Simulation summary

Calculations on Pd3RuPt2Si3 (No. 38) with vdW-DF-C09 (remark: doubtful: it includes the strain energy of another functional's geometry) yield a PdRuSi–PdPtSi mixing energy (P-62m endmembers as reference) of -7.368 meV/atom.

With LAK, we obtain for Pd3Ru2PtSi3 (No. 38) (remark: doubtful: it includes the strain energy of another functional's geometry) a PdRuSi–PdPtSi mixing energy (P-62m endmembers as reference) of -7.125 meV/atom.